DFT results

r2SCAN+rVV10 run on Ba4Bi6In5 (Cmc21) finished: Fermi-level density of states g(E_F) in the presence of SOC = 0.33 per eV per atom
r2SCAN+U run on AmLa3Mn4O12 (Pm) finished: Fermi-level density of states g(E_F) in the presence of SOC = 0.11 per eV per atom
DFT-r2SCAN run on NiTeY2 (Cmcm) finished: Fermi-level density of states g(E_F) in the presence of SOC = 0.59 per eV per atom
DFT-r2SCAN run on AuPtZn (P2/m) finished: Fermi-level density of states g(E_F) in the presence of SOC = 0.23 per eV per atom